{"formula": "rhombohedral FeF₃", "sg": "#167", "case": "-1.5% biaxial strain in the (0001) plane", "xc": "PET-OMat-S (machine-learned potential)", "highest zone-centre vibration of the computed cell [cm⁻¹]": 617.5, "energy relative to the unstrained cell [meV/atom]": 0.744, "mean in-plane stress, positive in tension [GPa]": -0.554}